| Compound | System | Theory | Remark | q(EF = E_VBM), a-ZrO2 [e] | Stable defect charge for the Fermi level at the bottom of the conduction band of amorphous ZrO2 [e] |
|---|---|---|---|---|---|
| O-vacancy defect near the interface of an amorphous ZrO2 film on amorphous SiO2 | site with 2 Si and 1 Zr neighbors in amorphous SiO2, 1.4 Å away from interface 2 | TASK | one site in one model; shallow levels aren't counted | 2 | -1 |